First-principles data

| Formula | Space group | Functional | Remark | Hole effective mass (harmonic mean over directions) [m₀] |
|---|---|---|---|---|
| Ba3ZnO4 | R-3c | r²SCAN | - | 1.084 |
| GeS2 | P41212 | PBEsol+D3(BJ) | - | 0.860 |
| rhombohedral ScInGaCoO6 | R3 | r²SCAN | doubtful | 4.208 |
| BaScSnF | P4/nmm | GGA-PBEsol | doubtful | 0.730 |
| tetragonal GeIn2Te4 | I-4 | WC | - | 0.569 |
| trigonal Mg2BeCd3Te6 | P3m1 | TASK | - | 0.415 |
| C10H5ClS3 | P-1 | r2SCAN+D3(BJ) | - | 4.049 |
| rhombohedral SrPtSb2O6 | R3 | HSE | doubtful | 2.163 |